Computed values

| crystal | system | functional | result |
|---|---|---|---|
| (110) face of tungsten with one silver atom incorporated substitutionally in its first atomic layer | - | rev-vdW-DF2 | z(Ag) − z(top atoms of clean surface) 0.48 Å; deviation of the silver atom from the regular lattice position 0.48 Å; d_min(Ag–W) 2.86 Å; AIM atomic charge q_Ag -0.41 e; maximum host-atom displacement 0.08 Å |
| Ag-doped Rh(111) (one substitutional dopant, site 2.2 Å below the surface) | - | rev-vdW-DF2 | z(Ag) − z(top atoms of clean surface) -2.16 Å; deviation of the silver atom from the regular lattice position 0.00 Å; d_min(Ag–Rh) 2.72 Å; AIM atomic charge q_Ag 0.06 e; maximum host-atom displacement 0.06 Å |
| Ag-doped Ir(111) (one substitutional dopant, site 2.2 Å below the surface) | - | rev-vdW-DF2 | z(Ag) − z(top atoms of clean surface) -2.19 Å; deviation of the silver atom from the regular lattice position 0.01 Å; d_min(Ag–Ir) 2.75 Å; AIM atomic charge q_Ag 0.17 e; maximum host-atom displacement 0.08 Å |
| substitutional Ag on the Rh site 0.5 Å below the Si-terminated (011) surface of MnP-type RhSi | lattice parameters b < a < c | rev-vdW-DF2 | z(Ag) − z(top atoms of clean surface) -0.13 Å; deviation of the silver atom from the regular lattice position 0.41 Å; d_min(Ag–Si) 2.49 Å; d_min(Ag–Rh) 2.83 Å; AIM atomic charge q_Ag -0.18 e; maximum host-atom displacement 0.18 Å |
| (10-10) face of ruthenium with one silver atom incorporated substitutionally in its first atomic layer | - | rev-vdW-DF2 | z(Ag) − z(top atoms of clean surface) 0.37 Å; deviation of the silver atom from the regular lattice position 0.37 Å; d_min(Ag–Ru) 2.76 Å; AIM atomic charge q_Ag -0.11 e; maximum host-atom displacement 0.07 Å |
| substitutional Ag at the Cu site 1.0 Å below the Al-terminated θ-CuAl2(001) surface | - | rev-vdW-DF2 | z(Ag) − z(top atoms of clean surface) -0.61 Å; deviation of the silver atom from the regular lattice position 0.36 Å; d_min(Ag–Al) 2.59 Å; d_min(Ag–Cu) 2.75 Å; AIM atomic charge q_Ag -1.81 e; maximum host-atom displacement 0.25 Å |
| Ag-doped Mo(110) (one substitutional dopant, site 4.4 Å below the surface) | - | rev-vdW-DF2 | z(Ag) − z(top atoms of clean surface) -4.37 Å; deviation of the silver atom from the regular lattice position 0.00 Å; d_min(Ag–Mo) 2.78 Å; AIM atomic charge q_Ag -0.59 e; maximum host-atom displacement 0.06 Å |
| silver substituting for a single silicon atom 0.6 Å beneath the nickel-terminated (100) surface of delta-Ni2Si | lattice parameters b < a < c | rev-vdW-DF2 | z(Ag) − z(top atoms of clean surface) -0.03 Å; deviation of the silver atom from the regular lattice position 0.60 Å; d_min(Ag–Ni) 2.48 Å; AIM atomic charge q_Ag -0.13 e; maximum host-atom displacement 0.27 Å |